Within rev-vdW-DF2, CH2C adsorbed on Ru(10-15) is found to have a shortest adsorbate-to-substrate C–Ru bond distance of 2.03 Å, a C–C bond length in the adsorbate of 1.46 Å and a r_max(C–H), adsorbate-internal bonds of 1.15 Å.